According to r²SCAN with HSE06 band edges + a polaron self-interaction correction, a strontium-for-germanium substitution (Sr_Ge) in tetragonal GeO2 (remark: such peaks were too low in GaN) has an emission peak if radiative (electron capture at charge -1) of 0.78 eV.

At the LAK on r²SCAN geometries level, a Zn atom (bonded to 4 O; 3.45 Å from the defect) at an O vacancy (charge 0; the missing O was bonded to 1 In, 1 Ga and 1 Zn; nearest metals In at 2.3 Å, Zn at 2.3 Å, Ga at 2.6 Å, Ga at 2.6 Å and Zn at 3.2 Å) in a-In–Ga–Zn–O with cation ratio In:Ga:Zn = 1:4:1 (remark: such values missed their lab check; a learned potential made the glass; it may ionize in a larger cell; includes a lasting rearrangement of the glass) shows a quadrupole coupling C_Q of ⁶⁷Zn of -5.3 MHz.

According to r²SCAN, a cobalt-for-yttrium substitution (Co_Y) in bixbyite Y2O3 (6-fold O-coordinated Y site, mean distance 2.28 Å, total magnetic moment 3 μB for q = -1 and 2 μB for q = -2, metastable configuration for q = -1) (remark: the host also self-traps holes; such energies were too low in their lab check) has a vertical emission energy if radiative (hole capture at charge -2) of 2.58 eV.

At the PBEsol ΔSCF on r²SCAN+rVV10 geometries level, a Cl atom (bonded to Si; one of 3 alike) of intact adsorbed Si2Cl6 on hydroxylated m-ZrO2(-111) slab with 4.5 bridge-bonded OH per nm² of surface (surface concentration Γ = 0.75 nm⁻²) (remark: not checked against measurements; partly dissociated, with a bond stretched by over 18%; a bond of the surface opens) shows a core-level Cl 2p3/2 binding-energy shift (relative to Cl bonded to Si in gaseous Si2Cl6) of -2.34 eV.

At the TASK on r²SCAN geometries level, Si3Ge (P-4m2) doped with boron to 3.8×10²⁰ cm⁻³ (1.04% of the silicon sites) (ordered alloy, periodic neutral doping, site next to 4 Si atoms, host r2SCAN lattice (no dopant-induced strain), site symmetry -42m, without spin-orbit coupling) (remark: not checked against measurements; another form is close in energy, and other methods may prefer it) shows a Fermi level below the valence band edge of 0.208 eV and a Fermi level below the conduction band edge of 0.933 eV.

According to r²SCAN ΔSCF, the nearest metal to an H on metal at an O vacancy holding one H (charge +1) in a-In–Ga–Zn–O with cation ratio In:Ga:Zn = 5:1:6 (remark: not checked against measurements; a learned potential made the glass) has a scatter (1σ) of the core-level Ga 2p binding-energy shift (over 6 sites where that is Ga) of 0.22 eV.

At the RPBE//rev-vdW-DF2 level, CH3 adsorbed on Co/Si-terminated CoSi(100) precovered with 3.4 CO per nm² (1.17 nm² cell) (remark: the same calculation in rev-vdW-DF2 missed its lab check on clean surfaces) shows an adsorption energy (negative if bound) of -1.90 eV and a change in adsorption energy from the clean surface (positive if weaker) of -0.12 eV.

According to HSE06 ΔSCF on r²SCAN+rVV10 geometries, a surface O atom (bonded to 4 Zn; 1.7 Å below the adsorbate-free surface's top heavy atom) beside reacted B2H6 (rearranged) on fluorinated wurtzite ZnO(10-10), with 11.9 F per nm² (coverage 0.75 per nm²) (remark: its lab check passed, but had no case like this; the surface is metastable, as it has a lower form; other products may be lower) has a core-level O 1s binding energy (from the vacuum level of the adsorbate-free surface, calibrated to one measured line) of 537.13 eV and a core-level O 1s binding-energy shift (relative to the substrate's own line) of -0.12 eV.